Computed values

Crystal	Symmetry	Case	Functional	Remark	Result
α-Al2O3	R-3c	Cl on O's site next to Ge on Al's site, charge +1, spin 1/2, about C1 symmetry	DD-PBE0 on HSE06 geometries	this charge is never the stable one	total spin population on the Al atoms 0.02 electrons; total spin population on the Cl atoms 0.07 electrons; total spin population on the Ge atoms 0.39 electrons; total spin population on the O atoms 0.53 electrons
wurtzite AlN	P6<sub>3</sub>mc, no. 186	Re-for-Al substitution (Re<sub>Al</sub>), charge +2, spin 1, about C3v symmetry	r²SCAN on HSE06 geometries	-	total spin population on the Al atoms 0.15 electrons; total spin population on the N atoms 0.50 electrons; total spin population on the Re atoms 1.35 electrons